1. TlMnAsI<sub>6</sub> [P312], (11-20) face, 11.0 Å thin film: hybrid DFT (HSE06) maximum atom-resolved spin moment 4.496 μB
2. Na<sub>10</sub>SrSn<sub>12</sub> [I-43m], neutral Na antisite on the Sn site (NaSn), calculated in a cell of 46 atoms: DFT (r2SCAN) (remark: doubtful: the result may have an error that comes from the set-up or the analysis) maximum atom-resolved spin moment 0.108 μB
3. In3Ga2N5 [Imm2], neutral Ga vacancy, 30-atom cell: DFT (r2SCAN) (remark: doubtful: the cell may not be fully relaxed) maximum atom-resolved spin moment 0.644 μB
4. M'-GdTaO<sub>4</sub>: DFT-PBEsol maximum atom-resolved spin moment 6.870 μB